a freestanding WS2 monolayer with adsorbed HF (non-dissociative adsorption, θ = 0.72 nm⁻²) was studied in ωB97M-V//r2SCAN+rVV10 (remark: not checked against measurements), where its adsorption energy (negative if bound) equals -0.13 eV.

Within PBEsol on HSE06 geometries, O on N's site in Si2N2O (Cmc21) (charge -2, spin 1/2, about C1 symmetry, nucleus: Si with 2 O at 1.71 to 1.75 Å and 2 N at 1.75 to 1.81 Å, 2.83 Å from the atom with the most spin) (remark: this charge is never the stable one; the isotropic part lacks core polarization) is found to have an isotropic ²⁹Si hyperfine coupling a of -327 MHz and an axial ²⁹Si hyperfine coupling b (A∥ = a + 2b) of -18.0 MHz.